Calculated properties

low-cristobalite SiO2(101) carrying 4.9 single (Q³) SiOH groups per 100 Å², reaction Al-O-H* + ZrCl4 → Al-O-ZrCl3* + HCl (next cycle's ligand exchange; following O-H* + AlMe3 → O-AlMe2* + CH4 and then O-AlMe2* + H2O → O-AlMe(OH)* + CH4 and then O-AlMe(OH)* + H2O → O-Al(OH)2* + CH4; the grafted Al is bonded to one O and one OH of the surface), simulation cell of area 1.63 nm² by r2SCAN+rVV10 (remark: the starting surface has a lower form) → ΔZPE‡ relative to the adsorbed pre-reaction complex -0.13 eV, ΔZPE‡ relative to the separated reactants -0.07 eV, ZPE(adsorbed pre-reaction complex) − ZPE(separated reactants) 0.05 eV, ZPE contribution to ΔE_rxn (separated products relative to separated reactants) -0.09 eV
monoclinic HfO2(-111) with hydroxyl coverages of 2.3 OH/nm² (terminal) and 2.3 OH/nm² (bridging), reaction O-Zr(NMe2)3* + H2O → O-Zr(NMe2)2(OH)* + HNMe2 (co-reactant's ligand exchange; following O-H* + Zr(NMe2)4 → O-Zr(NMe2)3* + HNMe2; the grafted Zr is bonded to two O of the surface), surface supercell of 1.31 nm² by r2SCAN+rVV10 → ΔE_ZPE of the intrinsic activation barrier (adsorbed state → TS) -0.07 eV, zero-point correction to E_TS, with the separated reactants as the zero of energy 0.05 eV, ZPE shift of the initial-state adsorption energy (before reaction) 0.12 eV, ZPE(separated products) − ZPE(separated reactants) 0.06 eV
2×1-reconstructed 3C-SiC(001) surface, otherwise fully H-terminated, reaction B(CH3)3(g) → B(CH3)2* + CH3* (dissociative adsorption) at the two atoms of one dimer (bare Si and bare Si), surface supercell of 1.52 nm² by r2SCAN+rVV10 → ΔE_ZPE of the intrinsic activation barrier (adsorbed state → TS) -0.01 eV, zero-point correction to E_TS, with the separated reactants as the zero of energy -0.02 eV, ZPE shift of the initial-state adsorption energy (before reaction) -0.02 eV, zero-point vibrational energy (ZPVE) correction to the reaction energy of the product relative to the separated reactants 0.05 eV
Ge(100)(2×1) with two H atoms per dimer (one on each Ge), etch step (*Ge)2(*GeH)Ge(OH) + H2O(g) + H2O(g) → (*Ge)(*GeH)Ge(OH)2 + *GeH + H2O(g) (H2O breaking the Ge-Ge back bond, with a second H2O as the proton's relay), in-plane cell area of 1.28 nm² by r2SCAN+rVV10 → vibrational zero-point correction to ΔE‡ with respect to the pre-reaction adsorption complex -0.16 eV, ZPE correction to E_TS (referenced to the separated reactants) 0.03 eV, change in zero-point energy on co-adsorption of the two molecules before they react 0.19 eV, ΔE_ZPE (separated reactants → separated products) 0.00 eV
hexagonal wurtzite ZnO(0001) surface hydroxylated with 5.6 bridge-bonded OH per nm², reaction O-H* + AlMe2(OiPr) → O-AlMe(OiPr)* + CH4 (first ligand exchange), surface supercell of 1.08 nm² by r2SCAN+rVV10 (remark: the polar slab has an unscreened field) → ΔE_ZPE of the barrier from an intermediate -0.12 eV, zero-point correction to E_TS, with the separated reactants as the zero of energy 0.05 eV, ZPE shift of the initial-state adsorption energy (before reaction) 0.06 eV, ZPE(separated products) − ZPE(separated reactants) 0.06 eV
Si0.5Ge0.5(100), with OH on each dimer's Si and H on its Ge, on alternate sides of the row, etch step (*GeH)(*Si)2Si(OH) + HF(g) + HF(g) → (*GeH)(*Si)SiF(OH) + *SiH + HF(g) (HF breaking the Si-Si back bond, with a second HF as the proton's relay), at the Si that starts bonded to O at 1.66, Si at 2.35, Si at 2.36 and Ge at 2.47 Å, whose 2.35 Å bond breaks, 1.22 nm² cell by r2SCAN+rVV10 (remark: one random arrangement of the alloy) → vibrational zero-point correction to ΔE‡ with respect to the pre-reaction adsorption complex -0.17 eV, ZPE correction to E_TS (referenced to the separated reactants) 0.00 eV, change in zero-point energy on co-adsorption of the two molecules before they react 0.16 eV, ΔE_ZPE (separated reactants → separated products) 0.03 eV
hydroxylated hexagonal La2O3(0001) surface with 10.0 OH/nm², reaction O-H* + ZrCl4 → O-ZrCl3* + HCl (first ligand exchange), surface supercell of 1.20 nm² by r2SCAN+rVV10 → ΔE_ZPE of the barrier from an intermediate -0.11 eV, zero-point correction to E_TS, with the separated reactants as the zero of energy -0.07 eV, ZPE(separated products) − ZPE(separated reactants) -0.10 eV
clean rutile TiO2(110) surface, ligand transfer O* + COF2 → O-COF* + F*, which hands F to a top Ti atom (originally bonded to 5 O), cell area 1.15 nm² by r2SCAN+rVV10 (remark: sensitive to the slab's thickness) → change in zero-point energy from the adsorbed state to the transition state -0.03 eV, ZPE(TS) − ZPE(separated reactants) 0.04 eV, zero-point energy change upon adsorption prior to reaction 0.07 eV, zero-point vibrational energy correction to the reaction energy, separated reactants to product 0.06 eV
RuAl(110) with a terrace F coverage of 9.0 nm⁻², etch step *RuF3 + *F → RuF4(g) (the Ru is an adatom, and takes F from the terrace), cell area 1.00 nm² by r2SCAN+rVV10 (remark: a structure isn't fully relaxed; its electronic state is in doubt; other bonds change too; r2SCAN+rVV10's magnetism here may be an artefact; the saddle may be that of another motion) → zero-point vibrational energy correction to the reaction barrier from the path's starting geometry -0.01 eV
β-Si3N4(0001) with mixed NH2 (6.0 per nm²) and NH (6.0 per nm²) termination, reaction N-H* + Sb(NMe2)3 → N-Sb(NMe2)2* + HNMe2 (first ligand exchange), surface supercell of 1.50 nm² by r2SCAN+rVV10 → ΔE_ZPE of the intrinsic activation barrier (adsorbed state → TS) -0.08 eV, zero-point correction to E_TS, with the separated reactants as the zero of energy -0.08 eV, ZPE shift of the initial-state adsorption energy (before reaction) 0.00 eV, ZPE(separated products) − ZPE(separated reactants) -0.01 eV